Simulation summary

Compound, Space group, Case, Theory, Remark, Largest displacement of a host atom [Å]
orthorhombic Ti4Zr3As4, Immm, "neutral zirconium interstitial, 33-atom cell", r²SCAN, -, 1.125
monoclinic W4Zn3MgO16, P2, "neutral oxygen vacancy (site 1 of 8), 24-atom cell", r²SCAN, -, 0.198
Sc2GaAl2N5, Imm2, "neutral N interstitial, 50-atom cell", r²SCAN, -, 0.708
monoclinic TeSe5, C2, "neutral tellurium interstitial, 36-atom cell", PBEsol, -, 1.774
cubic AuMn3N, Pm-3m, "neutral boron interstitial, 35-atom cell", r²SCAN, not the ground state, 0.165
InAl4As4Sb, R3m, "neutral Cu interstitial, 40-atom cell", r²SCAN, -, 0.107
hexagonal cesium hydride, P-6m2, "neutral lithium interstitial, 36-atom cell", r²SCAN, -, 0.651
tetragonal ZrCs2Br5I, I4mm, "neutral lithium interstitial, 36-atom cell", r²SCAN, -, 0.082